Simulation summary

We ran binary-encounter-Bethe (BEB) theory on Hartree-Fock orbitals with an ωB97M-V threshold on gaseous TiCp(NMe2)3 (name: (cyclopentadienyl)tris(dimethylamido)titanium) (remark: not checked against measurements; Hartree-Fock's electronic state may differ from DFT's) and found that its electron-impact total ionization cross section (TICS) at 8 eV is 0.242 Å², its electron-impact total ionization cross section (TICS) at 10 eV is 1.14 Å², its electron-impact total ionization cross section (TICS) at 12 eV is 2.74 Å², its electron-impact total ionization cross section (TICS) at 15 eV is 5.80 Å², its electron-impact total ionization cross section (TICS) at 20 eV is 13.4 Å² and its electron-impact total ionization cross section (TICS) at 30 eV is 25.2 Å².

When gaseous Mo(CO)4(PH3) (name: tetracarbonyl(phosphine)molybdenum) is calculated with binary-encounter-Bethe (BEB) theory on Hartree-Fock orbitals with an ωB97M-V threshold (remark: not checked against measurements; Hartree-Fock's electronic state may differ from DFT's), the electron-impact total ionization cross section (TICS) at 8 eV is 0.176 Å², the electron-impact total ionization cross section (TICS) at 10 eV is 1.40 Å², the electron-impact total ionization cross section (TICS) at 12 eV is 2.53 Å², the electron-impact total ionization cross section (TICS) at 15 eV is 4.10 Å², the electron-impact total ionization cross section (TICS) at 20 eV is 7.60 Å² and the electron-impact total ionization cross section (TICS) at 30 eV is 13.8 Å².

When gaseous Si(OH)(OMe)2 (name: hydroxodimethoxosilicon) is calculated with binary-encounter-Bethe (BEB) theory on Hartree-Fock orbitals with an ωB97M-V threshold (remark: not checked against measurements), the electron-impact total ionization cross section (TICS) at 8 eV is 0.0366 Å², the electron-impact total ionization cross section (TICS) at 10 eV is 0.289 Å², the electron-impact total ionization cross section (TICS) at 12 eV is 0.517 Å², the electron-impact total ionization cross section (TICS) at 15 eV is 1.29 Å², the electron-impact total ionization cross section (TICS) at 20 eV is 3.53 Å² and the electron-impact total ionization cross section (TICS) at 30 eV is 7.60 Å².

We ran binary-encounter-Bethe (BEB) theory on Hartree-Fock orbitals with an ωB97M-V threshold on gaseous In(PH3) (name: (phosphine)indium) (remark: not checked against measurements) and found that its electron-impact total ionization cross section (TICS) at 8 eV is 1.52 Å², its electron-impact total ionization cross section (TICS) at 10 eV is 2.64 Å², its electron-impact total ionization cross section (TICS) at 12 eV is 3.68 Å², its electron-impact total ionization cross section (TICS) at 15 eV is 5.01 Å², its electron-impact total ionization cross section (TICS) at 20 eV is 7.08 Å² and its electron-impact total ionization cross section (TICS) at 30 eV is 9.25 Å².

When gaseous GaMe(NMe2) (name: (dimethylamido)(methyl)gallium) is calculated with binary-encounter-Bethe (BEB) theory on Hartree-Fock orbitals with an ωB97M-V threshold (remark: not checked against measurements), the electron-impact total ionization cross section (TICS) at 8 eV is 0.114 Å², the electron-impact total ionization cross section (TICS) at 10 eV is 0.564 Å², the electron-impact total ionization cross section (TICS) at 12 eV is 1.20 Å², the electron-impact total ionization cross section (TICS) at 15 eV is 2.38 Å², the electron-impact total ionization cross section (TICS) at 20 eV is 5.38 Å² and the electron-impact total ionization cross section (TICS) at 30 eV is 9.66 Å².

We ran binary-encounter-Bethe (BEB) theory on Hartree-Fock orbitals with an ωB97M-V threshold on gaseous MoO(OH) (name: hydroxooxomolybdenum) (remark: not checked against measurements; Hartree-Fock's electronic state may differ from DFT's) and found that its electron-impact total ionization cross section (TICS) at 8 eV is 0.000904 Å², its electron-impact total ionization cross section (TICS) at 10 eV is 0.240 Å², its electron-impact total ionization cross section (TICS) at 12 eV is 0.511 Å², its electron-impact total ionization cross section (TICS) at 15 eV is 1.14 Å², its electron-impact total ionization cross section (TICS) at 20 eV is 2.73 Å² and its electron-impact total ionization cross section (TICS) at 30 eV is 4.96 Å².

When gaseous Al(NEt2) (name: (diethylamido)aluminium) is calculated with binary-encounter-Bethe (BEB) theory on Hartree-Fock orbitals with an ωB97M-V threshold (remark: not checked against measurements), the electron-impact total ionization cross section (TICS) at 8 eV is 0.0377 Å², the electron-impact total ionization cross section (TICS) at 10 eV is 0.913 Å², the electron-impact total ionization cross section (TICS) at 12 eV is 1.89 Å², the electron-impact total ionization cross section (TICS) at 15 eV is 3.50 Å², the electron-impact total ionization cross section (TICS) at 20 eV is 6.99 Å² and the electron-impact total ionization cross section (TICS) at 30 eV is 11.9 Å².

We ran binary-encounter-Bethe (BEB) theory on Hartree-Fock orbitals with an ωB97M-V threshold on gaseous CuCp(SMe2) (name: (cyclopentadienyl)(dimethyl sulfide)copper) (remark: not checked against measurements; its ionization threshold is unsure; Hartree-Fock's electronic state may differ from DFT's) and found that its electron-impact total ionization cross section (TICS) at 8 eV is 0.488 Å², its electron-impact total ionization cross section (TICS) at 10 eV is 1.47 Å², its electron-impact total ionization cross section (TICS) at 12 eV is 2.43 Å², its electron-impact total ionization cross section (TICS) at 15 eV is 4.19 Å², its electron-impact total ionization cross section (TICS) at 20 eV is 8.11 Å² and its electron-impact total ionization cross section (TICS) at 30 eV is 14.5 Å².

When gaseous Ga(NMe3) (name: (trimethylamine)gallium) is calculated with binary-encounter-Bethe (BEB) theory on Hartree-Fock orbitals with an ωB97M-V threshold (remark: not checked against measurements), the electron-impact total ionization cross section (TICS) at 8 eV is 2.05 Å², the electron-impact total ionization cross section (TICS) at 10 eV is 3.04 Å², the electron-impact total ionization cross section (TICS) at 12 eV is 3.95 Å², the electron-impact total ionization cross section (TICS) at 15 eV is 5.20 Å², the electron-impact total ionization cross section (TICS) at 20 eV is 7.83 Å² and the electron-impact total ionization cross section (TICS) at 30 eV is 11.6 Å².

When gaseous Rh(PMe3) (name: (trimethylphosphine)rhodium) is calculated with binary-encounter-Bethe (BEB) theory on Hartree-Fock orbitals with an ωB97M-V threshold (remark: not checked against measurements; Hartree-Fock's electronic state may differ from DFT's), the electron-impact total ionization cross section (TICS) at 8 eV is 0.537 Å², the electron-impact total ionization cross section (TICS) at 10 eV is 1.21 Å², the electron-impact total ionization cross section (TICS) at 12 eV is 2.14 Å², the electron-impact total ionization cross section (TICS) at 15 eV is 3.94 Å², the electron-impact total ionization cross section (TICS) at 20 eV is 7.71 Å² and the electron-impact total ionization cross section (TICS) at 30 eV is 13.0 Å².

We ran binary-encounter-Bethe (BEB) theory on Hartree-Fock orbitals with an ωB97M-V threshold on gaseous OsCp2 (name: bis(cyclopentadienyl)osmium) (remark: not checked against measurements; Hartree-Fock's electronic state may differ from DFT's) and found that its electron-impact total ionization cross section (TICS) at 8 eV is 0.527 Å², its electron-impact total ionization cross section (TICS) at 10 eV is 1.99 Å², its electron-impact total ionization cross section (TICS) at 12 eV is 4.09 Å², its electron-impact total ionization cross section (TICS) at 15 eV is 7.19 Å², its electron-impact total ionization cross section (TICS) at 20 eV is 13.0 Å² and its electron-impact total ionization cross section (TICS) at 30 eV is 21.4 Å².

When gaseous WI2 (name: tungsten diiodide) is calculated with binary-encounter-Bethe (BEB) theory on Hartree-Fock orbitals with an ωB97M-V threshold (remark: not checked against measurements; Hartree-Fock's electronic state may differ from DFT's), the electron-impact total ionization cross section (TICS) at 8 eV is 0.00924 Å², the electron-impact total ionization cross section (TICS) at 10 eV is 0.295 Å², the electron-impact total ionization cross section (TICS) at 12 eV is 1.70 Å², the electron-impact total ionization cross section (TICS) at 15 eV is 4.82 Å², the electron-impact total ionization cross section (TICS) at 20 eV is 8.85 Å² and the electron-impact total ionization cross section (TICS) at 30 eV is 13.1 Å².

When gaseous Mo(CO)(NO) (name: carbonyl(nitrosyl)molybdenum) is calculated with binary-encounter-Bethe (BEB) theory on Hartree-Fock orbitals with an ωB97M-V threshold (remark: not checked against measurements; its ionization threshold is unsure; Hartree-Fock's electronic state may differ from DFT's; a ground state's spin is unsure), the electron-impact total ionization cross section (TICS) at 8 eV is 0.0875 Å², the electron-impact total ionization cross section (TICS) at 10 eV is 0.369 Å², the electron-impact total ionization cross section (TICS) at 12 eV is 1.04 Å², the electron-impact total ionization cross section (TICS) at 15 eV is 2.09 Å², the electron-impact total ionization cross section (TICS) at 20 eV is 4.04 Å² and the electron-impact total ionization cross section (TICS) at 30 eV is 7.14 Å².

When gaseous FeCpMe(CO) (name: carbonyl(cyclopentadienyl)(methyl)iron) is calculated with binary-encounter-Bethe (BEB) theory on Hartree-Fock orbitals with an ωB97M-V threshold (remark: not checked against measurements; Hartree-Fock's electronic state may differ from DFT's), the electron-impact total ionization cross section (TICS) at 8 eV is 0.0547 Å², the electron-impact total ionization cross section (TICS) at 10 eV is 0.470 Å², the electron-impact total ionization cross section (TICS) at 12 eV is 1.39 Å², the electron-impact total ionization cross section (TICS) at 15 eV is 2.90 Å², the electron-impact total ionization cross section (TICS) at 20 eV is 6.32 Å² and the electron-impact total ionization cross section (TICS) at 30 eV is 12.0 Å².

When gaseous Ga(NEt2) (name: (diethylamido)gallium) is calculated with binary-encounter-Bethe (BEB) theory on Hartree-Fock orbitals with an ωB97M-V threshold (remark: not checked against measurements), the electron-impact total ionization cross section (TICS) at 8 eV is 0.0711 Å², the electron-impact total ionization cross section (TICS) at 10 eV is 0.789 Å², the electron-impact total ionization cross section (TICS) at 12 eV is 1.60 Å², the electron-impact total ionization cross section (TICS) at 15 eV is 3.07 Å², the electron-impact total ionization cross section (TICS) at 20 eV is 6.47 Å² and the electron-impact total ionization cross section (TICS) at 30 eV is 11.4 Å².

When gaseous MoO(acac) (name: (acetylacetonato)oxomolybdenum) is calculated with binary-encounter-Bethe (BEB) theory on Hartree-Fock orbitals with an ωB97M-V threshold (remark: not checked against measurements; Hartree-Fock's electronic state may differ from DFT's; a ground state's spin is unsure), the electron-impact total ionization cross section (TICS) at 8 eV is 0.181 Å², the electron-impact total ionization cross section (TICS) at 10 eV is 0.652 Å², the electron-impact total ionization cross section (TICS) at 12 eV is 1.38 Å², the electron-impact total ionization cross section (TICS) at 15 eV is 2.86 Å², the electron-impact total ionization cross section (TICS) at 20 eV is 6.44 Å² and the electron-impact total ionization cross section (TICS) at 30 eV is 12.3 Å².

We ran binary-encounter-Bethe (BEB) theory on Hartree-Fock orbitals with an ωB97M-V threshold on gaseous MnCl (name: manganese monochloride) (remark: not checked against measurements; Hartree-Fock's electronic state may differ from DFT's) and found that its electron-impact total ionization cross section (TICS) at 8 eV is 0.0177 Å², its electron-impact total ionization cross section (TICS) at 10 eV is 0.383 Å², its electron-impact total ionization cross section (TICS) at 12 eV is 0.832 Å², its electron-impact total ionization cross section (TICS) at 15 eV is 2.07 Å², its electron-impact total ionization cross section (TICS) at 20 eV is 3.75 Å² and its electron-impact total ionization cross section (TICS) at 30 eV is 5.70 Å².

When gaseous Co(CO)2(NO)(NCMe) (name: (acetonitrile)dicarbonyl(nitrosyl)cobalt) is calculated with binary-encounter-Bethe (BEB) theory on Hartree-Fock orbitals with an ωB97M-V threshold (remark: not checked against measurements; its ionization threshold is unsure; Hartree-Fock's electronic state may differ from DFT's; spin-contaminated), the electron-impact total ionization cross section (TICS) at 8 eV is 0.0560 Å², the electron-impact total ionization cross section (TICS) at 10 eV is 0.344 Å², the electron-impact total ionization cross section (TICS) at 12 eV is 0.709 Å², the electron-impact total ionization cross section (TICS) at 15 eV is 1.40 Å², the electron-impact total ionization cross section (TICS) at 20 eV is 3.49 Å² and the electron-impact total ionization cross section (TICS) at 30 eV is 8.27 Å².

When gaseous Hf(NMe2) (name: (dimethylamido)hafnium) is calculated with binary-encounter-Bethe (BEB) theory on Hartree-Fock orbitals with an ωB97M-V threshold (remark: not checked against measurements; Hartree-Fock's electronic state may differ from DFT's), the electron-impact total ionization cross section (TICS) at 8 eV is 1.21 Å², the electron-impact total ionization cross section (TICS) at 10 eV is 2.71 Å², the electron-impact total ionization cross section (TICS) at 12 eV is 4.09 Å², the electron-impact total ionization cross section (TICS) at 15 eV is 5.81 Å², the electron-impact total ionization cross section (TICS) at 20 eV is 8.51 Å² and the electron-impact total ionization cross section (TICS) at 30 eV is 11.8 Å².

We ran binary-encounter-Bethe (BEB) theory on Hartree-Fock orbitals with an ωB97M-V threshold on gaseous MoCpCl(CO)3 (name: tricarbonylchloro(cyclopentadienyl)molybdenum) (remark: not checked against measurements; Hartree-Fock's electronic state may differ from DFT's) and found that its electron-impact total ionization cross section (TICS) at 8 eV is 0.0186 Å², its electron-impact total ionization cross section (TICS) at 10 eV is 0.523 Å², its electron-impact total ionization cross section (TICS) at 12 eV is 1.61 Å², its electron-impact total ionization cross section (TICS) at 15 eV is 4.02 Å², its electron-impact total ionization cross section (TICS) at 20 eV is 8.53 Å² and its electron-impact total ionization cross section (TICS) at 30 eV is 16.4 Å².

We ran binary-encounter-Bethe (BEB) theory on Hartree-Fock orbitals with an ωB97M-V threshold on gaseous In(NMe2)2 (name: bis(dimethylamido)indium) (remark: not checked against measurements; its ionization threshold is unsure) and found that its electron-impact total ionization cross section (TICS) at 8 eV is 0.134 Å², its electron-impact total ionization cross section (TICS) at 10 eV is 0.757 Å², its electron-impact total ionization cross section (TICS) at 12 eV is 1.69 Å², its electron-impact total ionization cross section (TICS) at 15 eV is 3.44 Å², its electron-impact total ionization cross section (TICS) at 20 eV is 7.49 Å² and its electron-impact total ionization cross section (TICS) at 30 eV is 13.5 Å².

We ran binary-encounter-Bethe (BEB) theory on Hartree-Fock orbitals with an ωB97M-V threshold on gaseous Al(EtCp)Me (name: (ethylcyclopentadienyl)(methyl)aluminium) (remark: not checked against measurements) and found that its electron-impact total ionization cross section (TICS) at 8 eV is 0.684 Å², its electron-impact total ionization cross section (TICS) at 10 eV is 1.52 Å², its electron-impact total ionization cross section (TICS) at 12 eV is 2.73 Å², its electron-impact total ionization cross section (TICS) at 15 eV is 4.83 Å², its electron-impact total ionization cross section (TICS) at 20 eV is 9.52 Å² and its electron-impact total ionization cross section (TICS) at 30 eV is 16.3 Å².

We ran binary-encounter-Bethe (BEB) theory on Hartree-Fock orbitals with an ωB97M-V threshold on gaseous TiCl(OMe)2 (name: chlorodimethoxotitanium) (remark: not checked against measurements; Hartree-Fock's electronic state may differ from DFT's) and found that its electron-impact total ionization cross section (TICS) at 8 eV is 0.0488 Å², its electron-impact total ionization cross section (TICS) at 10 eV is 0.631 Å², its electron-impact total ionization cross section (TICS) at 12 eV is 1.17 Å², its electron-impact total ionization cross section (TICS) at 15 eV is 2.86 Å², its electron-impact total ionization cross section (TICS) at 20 eV is 6.01 Å² and its electron-impact total ionization cross section (TICS) at 30 eV is 10.8 Å².

We ran binary-encounter-Bethe (BEB) theory on Hartree-Fock orbitals with an ωB97M-V threshold on gaseous Ag(N2) (name: (dinitrogen)silver) (remark: not checked against measurements; Hartree-Fock's electronic state may differ from DFT's) and found that its electron-impact total ionization cross section (TICS) at 8 eV is 0.240 Å², its electron-impact total ionization cross section (TICS) at 10 eV is 0.782 Å², its electron-impact total ionization cross section (TICS) at 12 eV is 1.21 Å², its electron-impact total ionization cross section (TICS) at 15 eV is 1.82 Å², its electron-impact total ionization cross section (TICS) at 20 eV is 3.23 Å² and its electron-impact total ionization cross section (TICS) at 30 eV is 5.45 Å².